[r2SCAN+rVV10] In2SrSe4 (Cccm, no. 66): rms displacement along one axis at 0 K (Sr) = 0.048 Å, rms displacement along one axis at 0 K (In) = 0.042 Å, rms displacement along one axis at 0 K (Se) = 0.046 Å
[DFT-r2SCAN] Li3TaO4 (P2/c): rms displacement along one axis at 0 K (Li) = 0.089 Å, rms displacement along one axis at 0 K (Ta) = 0.028 Å, rms displacement along one axis at 0 K (O) = 0.054 Å
[r2SCAN+U] Ruddlesden-Popper Fe2Sr3O7: rms displacement along one axis at 0 K (Sr) = 0.038 Å, rms displacement along one axis at 0 K (Fe) = 0.035 Å, rms displacement along one axis at 0 K (O) = 0.060 Å
[DFT-r2SCAN] In3(PO4)2 (I-43d): rms displacement along one axis at 0 K (In) = 0.045 Å, rms displacement along one axis at 0 K (P) = 0.042 Å, rms displacement along one axis at 0 K (O) = 0.063 Å
[DFT-r2SCAN] Zr3Li14K2O14 (Immm, no. 71): rms displacement along one axis at 0 K (K) = 0.069 Å, rms displacement along one axis at 0 K (Li) = 0.079 Å, rms displacement along one axis at 0 K (Zr) = 0.033 Å, rms displacement along one axis at 0 K (O) = 0.057 Å
[DFT-r2SCAN] Al15YEr4 (R-3m, no. 166): rms displacement along one axis at 0 K (Er) = 0.030 Å, rms displacement along one axis at 0 K (Y) = 0.036 Å, rms displacement along one axis at 0 K (Al) = 0.054 Å
[DFT-r2SCAN] RbPdF3 (Pm-3m): rms displacement along one axis at 0 K (Rb) = 0.052 Å, rms displacement along one axis at 0 K (Pd) = 0.034 Å, rms displacement along one axis at 0 K (F) = 0.072 Å
[r2SCAN+rVV10] thorium nitride iodide (P4/nmm, no. 129): rms displacement along one axis at 0 K (Th) = 0.028 Å, rms displacement along one axis at 0 K (N) = 0.054 Å, rms displacement along one axis at 0 K (I) = 0.043 Å
[r2SCAN+U] Mg2MoO4 (P4122): rms displacement along one axis at 0 K (Mg) = 0.049 Å, rms displacement along one axis at 0 K (Mo) = 0.032 Å, rms displacement along one axis at 0 K (O) = 0.053 Å
[r2SCAN+rVV10] C2H10N2O12S4Zn3 (C2/c): rms displacement along one axis at 0 K (N) = 0.070 Å, rms displacement along one axis at 0 K (H) = 0.138 Å, rms displacement along one axis at 0 K (Zn) = 0.050 Å, rms displacement along one axis at 0 K (C) = 0.068 Å, rms displacement along one axis at 0 K (S) = 0.051 Å, rms displacement along one axis at 0 K (O) = 0.069 Å
[r2SCAN+U] Mn3CoO8 (P6_3mc, no. 186): rms displacement along one axis at 0 K (Co) = 0.033 Å, rms displacement along one axis at 0 K (Mn) = 0.034 Å, rms displacement along one axis at 0 K (O) = 0.050 Å
[DFT-r2SCAN] U4Re7Si6 (Im-3m): rms displacement along one axis at 0 K (U) = 0.027 Å, rms displacement along one axis at 0 K (Re) = 0.026 Å, rms displacement along one axis at 0 K (Si) = 0.044 Å
[DFT-r2SCAN] La3BeInS7 (P63): rms displacement along one axis at 0 K (La) = 0.039 Å, rms displacement along one axis at 0 K (Be) = 0.071 Å, rms displacement along one axis at 0 K (In) = 0.038 Å, rms displacement along one axis at 0 K (S) = 0.053 Å
[r2SCAN+U] iron(III) niobate (C2/m, no. 12): rms displacement along one axis at 0 K (Fe) = 0.039 Å, rms displacement along one axis at 0 K (Nb) = 0.031 Å, rms displacement along one axis at 0 K (O) = 0.058 Å
[r2SCAN+rVV10] CuAlTe2 (I-42d): rms displacement along one axis at 0 K (Cu) = 0.052 Å, rms displacement along one axis at 0 K (Al) = 0.054 Å, rms displacement along one axis at 0 K (Te) = 0.039 Å
[DFT-r2SCAN] OsPr2LiO6 (P2_1/c, no. 14): rms displacement along one axis at 0 K (Li) = 0.089 Å, rms displacement along one axis at 0 K (Pr) = 0.033 Å, rms displacement along one axis at 0 K (Os) = 0.027 Å, rms displacement along one axis at 0 K (O) = 0.056 Å